Computed values

- MgTi2O2(PO4)2 (P21/c): py-sc-fermi, on r2SCAN's energies with HSE06's band edges Fermi level at 300 K, above the valence-band top 2.84 eV, log10 of the dissolved acceptor atoms per cm³ 17.1
- fresnoite (Ba$_2$TiSi$_2$O$_8$): HSE06 with spin-orbit coupling where it matters, at 300 K density-of-states mass of the electrons in HSE06 6.89 mₑ